First-principles data

## vacancy-ordered double perovskite cesium hexaiodohafnate
PBEsol results
calculated smallest direct gap: 2.041 eV

## layered LiRhO2
HSE06@PBE results
calculated smallest direct gap: 3.295 eV